Calculated properties

With HSE06-D3//r2SCAN+rVV10, we obtain for V(NMe2)4 adsorbed on α-cristobalite SiO2(101) with 4.9 single silanols per nm² (adsorbed without dissociation, 0.61/nm²) (remark: the same calculation in r2SCAN+rVV10 missed its lab check; at best metastable, as a reacted form is lower in r2SCAN+rVV10) a binding energy to the surface (negative if bound) of -0.99 eV.
With HSE06-D3//r2SCAN+rVV10, we obtain for H2Se adsorbed on Si(100)-(2×1), with one Cl on each dimer atom (coverage 0.85 per nm², intact) (remark: not checked against measurements) a binding energy to the surface (negative if bound) of -0.21 eV.
With ωB97M-V//r2SCAN+rVV10, we obtain for Bi(OtBu)3 adsorbed on hydroxylated α-Al2O3(0001), with 15.3 bridging OH per nm² (coverage 0.73 per nm², intact) (remark: not checked against measurements) a binding energy to the surface (negative if bound) of -1.81 eV.
Calculations on Hf(NEt2)4 adsorbed on Mo(110), with half a layer of O in threefold hollows (2×1) (coverage 0.55 per nm², intact) with r2SCAN+rVV10 (remark: not checked against measurements; at best metastable, as a reacted form is lower in r2SCAN+rVV10) yield a binding energy to the surface (negative if bound) of -2.18 eV.
Calculations on HfCl4 at the β-Si3N4(0001) surface with F and NH densities of 6.0 and 6.0 per nm² (adsorbed without dissociation, 0.67/nm²) with r2SCAN+rVV10 (remark: not checked against measurements) yield a binding energy to the surface (negative if bound) of -0.66 eV.
With vdW-DF2, we obtain for OCH3 adsorbed on bare Cu(111) (coverage 1.14 per nm², intact) (remark: the same calculation in r2SCAN+rVV10 missed its lab check) a binding energy to the surface (negative if bound) of -2.40 eV.
With RPBE//rev-vdW-DF2, we obtain for CH3C(CH3)O adsorbed on the N/Ti-terminated TiN(100) surface (remark: the same calculation in rev-vdW-DF2 missed its lab check) a ΔE_ads (negative for stable adsorption) of 0.02 eV and a formation energy (gas-phase references: CH4, H2O, H2) of 3.20 eV.
Calculations on CH4/a-HfO2 with 6.7 surface OH groups per nm² (adsorbed without dissociation, 0.84/nm²) with HSE06-D3//r2SCAN+rVV10 (remark: not checked against measurements; one small patch, and a learned potential made the glass) yield a binding energy to the surface (negative if bound) of -0.34 eV.